DFT results

Task: estimate the PBEsol result for S diffusion along the coincidence interface of Ru(0001) with Si-terminated 3C-SiC(111) (4:3 supercell match, relative rotation 30°, with the strain (1.4% and 1.4%) applied to SiC) (remark: the same calculation in r2SCAN missed its lab check; an idealized interface).
Answer: migration barrier of the S_Ru–V_Ru complex in the [2-1-10] direction 1.35 eV, migration barrier of the S_Ru–V_Ru complex in the [01-10] direction 1.35 eV, E_m(S_i) along [2-1-10], interstitial or interstitialcy 0.79 eV and E_m(S_i) along [01-10], interstitial or interstitialcy 0.79 eV